First-principles data

At the DFT (LDA) level, the (11-20) facet of ScAlN2 (space group P-6m2, no. 187) (5.2 Å thin film) shows an ionization potential of 3.87 eV.
According to DFT (r2SCAN), S(Se)[0] in a sheet of Sn2SeS3 (periodic cell with 36 atoms) has an ionization potential of 6.85 eV.
At the DFT (PBEsol) level, a sheet of GeSb2SeTe3 (remark: doubtful) shows an ionization potential of 4.37 eV.
At the DFT (PBE) level, the (11-20) surface of AlBN2 (space group R3m) (5.7 Å film) shows an ionization potential of 5.30 eV.
At the HSE06@PBE level, the (100) facet of BCT-ZnO (11.2 Å thin film) shows an ionization potential of 7.24 eV. In experiments on ZnO (P63mc), the ionisation energy is 7.47 eV.
According to DFT (PBEsol), the (001) facet of monoclinic ZrO2 (space group P21/c, no. 14) (10.4 Å thin film) has an ionization potential of 7.05 eV.
At the rVV10 level, the (11-20) facet of AlInN2 (space group R-3m, no. 166) (9.2 Å thin film) shows an ionization potential of 4.67 eV.
At the r2SCAN+rVV10 level, a 2D slab of GeSb2Te4 (space group R3m, no. 160) (1 ML) (remark: doubtful) shows an ionization potential of 5.22 eV.